Simulation summary

1. KPd5Ge3 in #63: r2SCAN bulk modulus 96 GPa
2. NaNi2CoO6 in #141: r2SCAN+U+rVV10 bulk modulus 157 GPa
3. RbSrRu3RhAs4 in #25: r2SCAN bulk modulus 61 GPa
4. Lu2NiSb2 in #115: r2SCAN bulk modulus 84 GPa
5. RbCuS2 in #63: r2SCAN bulk modulus 19 GPa
6. YCuO2 in #12: r2SCAN+U bulk modulus 93 GPa
7. Ce4C3N in Pm-3m: r2SCAN bulk modulus 133 GPa
8. ordered Sn0.25Ge0.5Si0.25 in #63: r2SCAN bulk modulus 66 GPa
9. LiYMgB2N4 in #10: r2SCAN bulk modulus 104 GPa
10. LuO(OH) in #62: r2SCAN bulk modulus 40 GPa
11. Pd2ZnAl in Fm-3m: r2SCAN bulk modulus 167 GPa
12. Li2Co5O10 in C2/m: r2SCAN bulk modulus 92 GPa
13. Cs6Tl2YTe4F23 in #10: r2SCAN+rVV10 bulk modulus 18 GPa
14. KFe11O17 in P63/mmc: r2SCAN+U bulk modulus 128 GPa
15. MnTiO4 in P4/m: r2SCAN+U bulk modulus 129 GPa
16. Ga3IrO6 in P21/m: r2SCAN bulk modulus 183 GPa